First-principles data

compound  space group  method  maximum local magnetic moment [Bohr magnetons]  saturation magnetization [T]  energy of the lowest non-ferromagnetic order relative to the ferromagnetic state [meV per magnetic atom]
MoSCl  #11  r2SCAN+rVV10  1.65  0.00  -153
Ge2V3O10  P42/mnm  r2SCAN+U  0.84  0.00  -3